crystal; space group; method; result
hexagonal Y3IrPtIn3; P-6, No. 174; DFT (r2SCAN); "occupation n_5s per In atom 1.1; E_F-referenced center of mass of the occupied In 5s partial DOS -5.71 eV; occupation n_5p per In atom 2.2; E_F-referenced center of mass of the occupied In 5p partial DOS -2.45 eV"
monoclinic HgTi(AsO4)2; C2/m, No. 12; DFT (r2SCAN); "occupation n_4p per As atom 1.1; mean energy of the filled arsenic 4p states measured from the valence band edge -4.83 eV; occupation n_2p per O atom 5.0; mean energy of the filled oxygen 2p states measured from the valence band edge -2.57 eV"
monoclinic Ba2Au2Ga; C2/m, No. 12; DFT (r2SCAN); "occupation n_4p per Ga atom 2.8; E_F-referenced center of mass of the occupied Ga 4p partial DOS -2.07 eV"
trigonal BiCdIrO6; P-31c, No. 163; DFT (r2SCAN); "occupation n_6s per Bi atom 1.3; mean energy of the filled bismuth 6s states measured from the valence band edge -8.92 eV; occupation n_6p per Bi atom 1.1; mean energy of the filled bismuth 6p states measured from the valence band edge -4.69 eV; occupation n_4d per Cd atom 9.9; mean energy of the filled cadmium 4d states measured from the valence band edge -6.94 eV"
orthorhombic Sr2PdPtGa4; Amm2, No. 38; DFT (r2SCAN); "occupation n_4p per Ga atom 2.3; E_F-referenced center of mass of the occupied Ga 4p partial DOS -2.77 eV"
monoclinic ZrMnSb2; C2/m, No. 12; DFT (r2SCAN); "occupation n_5p per Sb atom 3.6; E_F-referenced center of mass of the occupied Sb 5p partial DOS -2.88 eV"
monoclinic C4H10CaN2O10; C2/c, No. 15; r2SCAN+rVV10; "occupation n_2p per C atom 2.6; mean energy of the filled carbon 2p states measured from the valence band edge -4.71 eV; occupation n_2p per O atom 4.6; mean energy of the filled oxygen 2p states measured from the valence band edge -3.26 eV; occupation n_2p per N atom 1.8; mean energy of the filled nitrogen 2p states measured from the valence band edge -7.73 eV"
monoclinic RbKCd2Br6; C2/c, No. 15; r2SCAN+rVV10; "occupation n_4p per Br atom 5.7; mean energy of the filled bromine 4p states measured from the valence band edge -1.11 eV"